ZnGa₃ON₃ in P1, substitutional F impurity at the O site (F_O), site 1a at 0.48 0.48 0.7
functional: r2SCAN with HSE06 band edges
charge-state transition level (0/+) under the CBM: 0.03 eV

TlS₂O₆F₂ in P-3
functional: r2SCAN+rVV10
energy per unit area required to peel a layer from the bulk: 10.4 meV Å⁻²
energy per atom required to isolate a layer from the bulk: 22 meV per atom
exfoliation energy for a more favorable stacking order: 11.6 meV Å⁻²